Simulation summary

| Crystal | Functional | Electron density-of-states effective mass [m0] | m*e along the lightest axis [m0] | Heaviest principal electron mass [m0] | Splitting between the lowest and next conduction bands at the conduction band minimum [eV] | DOS effective mass md* for holes [m0] | Hole effective mass in the lightest direction [m0] |
|---|---|---|---|---|---|---|---|
| pyrite-type CdO2 | r2SCAN+rVV10 | 9.55 | 2.41 | 2.41 | 1.63 | 2.53 | 1.21 |